r2SCAN run on CaCuCrF6 [P-31c] finished: largest spin moment on one atom = 2.910 μB
PET-OMat-S+D3(BJ) (machine-learned potential) run on B₂AsSb [P3m1] finished: elastic constant C44 = 82.22 GPa, Poisson's ratio (Hill average) = 0.173, Vickers hardness (empirical estimate) = 14.63 GPa, longitudinal speed of sound in a polycrystal = 6.527 km/s, transverse speed of sound in a polycrystal = 4.105 km/s, elastic Debye temperature = 536.6 K
PET-OMat-S (machine-learned potential) run on RbAu₃AsI [P3m1] finished: lowest optical phonon at the zone centre (negative if imaginary) = 11.92 cm⁻¹
PBEsol run on ScIn₂GaN₄ [Cm] finished: calculated band gap = 1.0 eV